clean TiN(100), bis(cyclopentadienyl)dihydridomolybdenum adsorbed on a full inhibitor layer of acetic acid (bound by AcOH → C2H3O2* + ½ H2; 5.6 per nm²), less one molecule per cell,, 1.78 nm² cell
functional: r2SCAN+rVV10
remark: not checked against measurements
molecular adsorption energy (negative if bound): -1.20 eV

amorphous SiO2 with a methylated surface, used as a model of SiOCH, having 2.8 Si-CH3 and 1.4 OH per square nanometer, SiCl4 adsorbed, 1.45 nm² cell
functional: r2SCAN+rVV10
remark: not checked against measurements; one patch of a glass that a learned potential made; the slab may have a lower form
molecular adsorption energy (negative if bound): -0.46 eV

clean Ru(0001), tetrakis(dimethylamido)hafnium adsorbed on a full inhibitor layer of pivalic acid (bound by tBuCOOH → C5H9O2* + ½ H2; 3.8 per nm²), less one molecule per cell,, 1.57 nm² cell
functional: r2SCAN+rVV10
remark: not checked against measurements
molecular adsorption energy (negative if bound): -1.19 eV

amorphous Si3N4, surface groups: 4.3 NH2/nm² + 4.3 NH/nm², B2H6 adsorbed, 1.16 nm² cell
functional: HSE06-D3(BJ)//r2SCAN+rVV10
remark: not checked against measurements; one patch of a glass that a learned potential made; the slab has a lower form
molecular adsorption energy (negative if bound): -0.45 eV

clean W(110), (tert-butylimido)tris(dimethylamido)tantalum adsorbed, 1.13 nm² cell
functional: r2SCAN+rVV10
molecular adsorption energy (negative if bound): -4.60 eV

amorphous Al2O3 with 7.2 OH/nm², MoCl5 adsorbed on a full inhibitor layer of acetic acid (bound by AcOH + OH* → C2H3O2* + H2O; 5.4 per nm²), less one molecule per cell,, 1.11 nm² cell
functional: optB88-vdW//r2SCAN+rVV10
remark: not checked against measurements; includes a rearrangement of the surface; one patch of a glass that a learned potential made; the reference layer relaxed to a lower form; the slab has a lower form
molecular adsorption energy (negative if bound): -1.31 eV

amorphous HfO2 with 6.7 OH/nm², tetrakis(ethylmethylamido)hafnium adsorbed on a full inhibitor layer of butanethiol (bound by BuSH + OH* → C4H9S* + H2O; 3.3 per nm²), 1.19 nm² cell
functional: HSE06-D3(BJ)//r2SCAN+rVV10
remark: not checked against measurements; one patch of a glass that a learned potential made
molecular adsorption energy (negative if bound): -0.90 eV